With r2SCAN+rVV10, we obtain for an unsupported 6-cation-layer (010) slab cleaved from ferroelectric o-ZrO₂ (Pca21) (P ∥ c, 1 HCl(ads) per face, 27 Å² cell) (remark: not checked against measurements) a polar displacement in the film's middle as a share of the bulk's (along the bulk's direction) of 109 %, a polar displacement of the cations relative to the anions in the film's middle (in-plane magnitude) of 0.315 Å and a polar displacement of the cations relative to the anions in the film's middle (out-of-plane magnitude) of 0.000 Å. With r2SCAN+rVV10, we obtain for a free-standing (101) film of 8 cation layers cut from polar orthorhombic (Pca21) Hf0.5Zr0.5O2 (polar axis c, Hf and Zr in alternate planes, with 1 × (F⁻ added on the positive face and O replaced by F on the negative face) per 37 Å² cell) (remark: not checked against measurements) a polar displacement in the film's middle as a share of the bulk's (along the bulk's direction) of 110 %, a polar displacement of the cations relative to the anions in the film's middle (in-plane magnitude) of 0.221 Å and a polar displacement of the cations relative to the anions in the film's middle (toward the positive face) of 0.227 Å. Calculations on a free-standing (011) film of 8 cation layers cut from polar orthorhombic (Pca21) HfO2 (polar axis c, with 2 × (O replaced by 2 F) on each face per 37 Å² cell) with r2SCAN+rVV10 (remark: not checked against measurements) yield a polar displacement in the film's middle as a share of the bulk's (along the bulk's direction) of 66 %, a polar displacement of the cations relative to the anions in the film's middle (in-plane magnitude) of 0.198 Å and a polar displacement of the cations relative to the anions in the film's middle (toward the positive face) of 0.072 Å.